cubic K4Br3Cl [Im-3m, #229] by r²SCAN+D4 => static relative permittivity 8.5
trigonal GaAl2N3 [P3m1, #156], (11-20) in-plane biaxial strain of +1% by DFT (PBEsol) => static relative permittivity 9.2
MgZnO2 [P4/mmm], -0.75% biaxial strain in the (100) plane by DFT (PBE) => static relative permittivity 16.9
cubic CdZnSc4O8 [F-43m, #216] by DFT (PBEsol) => static relative permittivity 16.7